Computed values

Hf3S4Se2 [C2/m] by DFT (LDA) → volume 21.6 Å³/atom
Ag2Ta2S3Te3 [Amm2], As substituting for S (3-fold site), 16.7% As by DFT-PBE → lattice constant a 8.460 Å, lattice constant b 3.569 Å, lattice constant c 14.99 Å, mean distance from the doped site to its 2 nearest neighbours 2.709 Å, change in volume per atom 0.437 %